First-principles data

At the rev-vdW-DF2 level, the reaction CCHCHC* → CHCHC* + C* on Si/Ti-terminated C54-TiSi2(131) (axes a < b < c) (remark: the saddle has no imaginary mode on a rigid slab; the barrier may be too low, as DFT didn't follow the whole path) shows a C-C distance in the transition state (breaking bond) of 2.43 Å, a net Bader charge on the adsorbate in the transition state of -4.17 e and a zero-point correction to the forward barrier of -0.08 eV.

According to r2SCAN+rVV10, P42/nmc tetragonal ZrO2, Sr on 3.12% of cation sites, compensating O vacancies on 1.56% of O sites (clamped to the polar phase's (111) plane at +1% biaxial strain, in its own lowest orientation, one quasi-random Zr31SrO63 cell) (remark: not checked against measurements) has a mean optical permittivity of 5.01.